Computed values

Task: estimate the DFT (r2SCAN) result for Sc3PO2 (space group C2/c).
Answer: mean atomic volume 13.7 Å^3/atom

Task: estimate the DFT (r2SCAN) result for Y5O7 (space group C2/m) (+4.5% uniaxial strain along [010]).
Answer: distance from Y to its farthest first-shell neighbor 2.586 angstrom and ⟨ε_⊥⟩ -0.958 %

Task: estimate the DFT (r2SCAN) result for Hg6Pb2Se4Te3S (space group Fmm2).
Answer: electron band mass 0.21 m0

Task: estimate the DFT-PBEsol result for Pd18Ta2InCd3 (space group I4mm).
Answer: mean atomic volume 15.3 Å^3/atom

Q: What does evGW0@r²SCAN give for C14H24Si2 (space group C2/m)?
A: The calculated bandgap is 7.74 eV.

Task: estimate the SevenNet-l3i5 (machine-learned potential) result for ZrTi5MoN7 (space group R3m).
Answer: single-crystal elastic constant C44 99.91 GPa, Poisson's ratio (Hill) 0.347, polycrystalline longitudinal elastic wave velocity v_l 8.159 km/s, v_t (polycrystal) 3.945 km/s and θ_D from the mean sound velocity 610.2 K

Task: estimate the SCAN result for vanadium digermanide (VGe2) (space group I4/mmm).
Answer: N(E) within ~0.2 eV of E_F 0.419 states/eV per atom and Fermi velocity averaged over the Fermi surface 5.072 10⁵ m/s

Q: What does DFT (LDA) give for Ge2Sn2S3Te (space group Cm)?
A: The calculated direct gap E_g,dir is 0.329 eV.